Calculated properties

ordered K0.25Na0.75H (Pm-3m, #221) / PET-OMAD-S (machine-learned potential) / transverse speed of sound in a polycrystal: 3.250 km/s / elastic Debye temperature: 421.4 K